First-principles data

r²SCAN+rVV10//rev-vdW-DF2 gives the reaction Ru(EtCp)(dmpd)* → Ru(dmpd)* + (EtCp)* on Ru(0001) precovered with 3.8 NH per nm² (1.59 nm² cell, dmpd: 2,4-dimethylpentadienyl) (remark: the same calculation in rev-vdW-DF2 missed its lab check on clean surfaces' barriers; the saddle is mainly another motion than the bond's breaking) a transition-state energy relative to the adsorbed reactant of 1.19 eV.
RPBE//rev-vdW-DF2 gives the elementary step *HCl → *Cl + *H on Cu(111) a transition-state energy relative to the adsorbed reactant of 0.44 eV and a transition-state energy relative to the gas-phase reactant of 0.49 eV.
optB88-vdW//rev-vdW-DF2 gives the elementary step Si2* → 2Si* on the Rh(211) surface (remark: the same calculation in rev-vdW-DF2 missed its lab check; an adsorbate's atoms are at most weakly bonded to each other; the barrier may be too low, as DFT didn't follow the whole path) a transition-state energy relative to the adsorbed reactant of 0.46 eV.
r²SCAN+rVV10//rev-vdW-DF2 gives SiH(a) → H(a) + Si(a) on the NbSi2(10-12) surface terminated by Si (remark: the same calculation in rev-vdW-DF2 missed its lab check) a transition-state energy relative to the adsorbed reactant of 0.91 eV.